First-principles data

formula, symmetry, method, result
InAu4, C2/m, r2SCAN, intraband plasma frequency 8.24 eV; square root of the mean-square Fermi velocity 12.9 ×10⁵ m/s; resistivity–mean free path product (ρλ) 9.66 ×10⁻¹⁶ Ω m²; plasma frequency along the direction where it is lowest 8.19 eV; maximum Drude plasma frequency 8.29 eV; resistivity scaling figure of merit ρλ for the best axis 9.59 ×10⁻¹⁶ Ω m²
Al7Au4La3, C2/m, r2SCAN, intraband plasma frequency 3.22 eV; square root of the mean-square Fermi velocity 4.62 ×10⁵ m/s; resistivity–mean free path product (ρλ) 24.0 ×10⁻¹⁶ Ω m²; plasma frequency along the direction where it is lowest 2.49 eV; maximum Drude plasma frequency 3.98 eV; resistivity scaling figure of merit ρλ for the best axis 15.8 ×10⁻¹⁶ Ω m²
Pt3Hf2Mg2, R-3m, r2SCAN, intraband plasma frequency 2.83 eV; square root of the mean-square Fermi velocity 4.23 ×10⁵ m/s; resistivity–mean free path product (ρλ) 28.2 ×10⁻¹⁶ Ω m²; plasma frequency along the direction where it is lowest 2.34 eV; maximum Drude plasma frequency 3.05 eV; resistivity scaling figure of merit ρλ for the best axis 25.0 ×10⁻¹⁶ Ω m²
AuCo2Sc4, R-3m, r2SCAN, intraband plasma frequency 2.99 eV; square root of the mean-square Fermi velocity 3.55 ×10⁵ m/s; resistivity–mean free path product (ρλ) 20.4 ×10⁻¹⁶ Ω m²; plasma frequency along the direction where it is lowest 2.70 eV; maximum Drude plasma frequency 3.12 eV; resistivity scaling figure of merit ρλ for the best axis 18.5 ×10⁻¹⁶ Ω m²
SnY5Ge2, I4/mcm, r2SCAN, intraband plasma frequency 1.59 eV; square root of the mean-square Fermi velocity 2.09 ×10⁵ m/s; resistivity–mean free path product (ρλ) 45.6 ×10⁻¹⁶ Ω m²; plasma frequency along the direction where it is lowest 1.56 eV; maximum Drude plasma frequency 1.66 eV; resistivity scaling figure of merit ρλ for the best axis 42.5 ×10⁻¹⁶ Ω m²
ThNi, Pnma, r2SCAN, intraband plasma frequency 2.74 eV; square root of the mean-square Fermi velocity 2.81 ×10⁵ m/s; resistivity–mean free path product (ρλ) 20.3 ×10⁻¹⁶ Ω m²; plasma frequency along the direction where it is lowest 2.38 eV; maximum Drude plasma frequency 2.94 eV; resistivity scaling figure of merit ρλ for the best axis 17.6 ×10⁻¹⁶ Ω m²
Zn2AuTe3, Cc, r2SCAN+rVV10, intraband plasma frequency 2.73 eV; square root of the mean-square Fermi velocity 4.62 ×10⁵ m/s; resistivity–mean free path product (ρλ) 32.8 ×10⁻¹⁶ Ω m²; plasma frequency along the direction where it is lowest 2.50 eV; maximum Drude plasma frequency 3.06 eV; resistivity scaling figure of merit ρλ for the best axis 25.4 ×10⁻¹⁶ Ω m²
Ag2RhF6, P42/mnm, r2SCAN, intraband plasma frequency 0.76 eV; square root of the mean-square Fermi velocity 0.64 ×10⁵ m/s; resistivity–mean free path product (ρλ) 63.7 ×10⁻¹⁶ Ω m²; plasma frequency along the direction where it is lowest 0.56 eV; maximum Drude plasma frequency 0.84 eV; resistivity scaling figure of merit ρλ for the best axis 50.5 ×10⁻¹⁶ Ω m²
CaAg2Sn, Fm-3m, r2SCAN, intraband plasma frequency 4.88 eV; square root of the mean-square Fermi velocity 9.67 ×10⁵ m/s; resistivity–mean free path product (ρλ) 20.5 ×10⁻¹⁶ Ω m²
Pd4CoFe, C2/m, r2SCAN, intraband plasma frequency 5.65 eV; square root of the mean-square Fermi velocity 6.04 ×10⁵ m/s; resistivity–mean free path product (ρλ) 11.2 ×10⁻¹⁶ Ω m²; plasma frequency along the direction where it is lowest 5.45 eV; maximum Drude plasma frequency 5.87 eV; resistivity scaling figure of merit ρλ for the best axis 10.6 ×10⁻¹⁶ Ω m²
GaMgLa6, I4/mmm, r2SCAN, intraband plasma frequency 2.49 eV; square root of the mean-square Fermi velocity 3.14 ×10⁵ m/s; resistivity–mean free path product (ρλ) 27.4 ×10⁻¹⁶ Ω m²; plasma frequency along the direction where it is lowest 1.42 eV; maximum Drude plasma frequency 2.88 eV; resistivity scaling figure of merit ρλ for the best axis 21.0 ×10⁻¹⁶ Ω m²
NiEuIO6, P312, r2SCAN, intraband plasma frequency 0.36 eV; square root of the mean-square Fermi velocity 0.55 ×10⁵ m/s; resistivity–mean free path product (ρλ) 229 ×10⁻¹⁶ Ω m²; plasma frequency along the direction where it is lowest 0.33 eV; maximum Drude plasma frequency 0.37 eV; resistivity scaling figure of merit ρλ for the best axis 223 ×10⁻¹⁶ Ω m²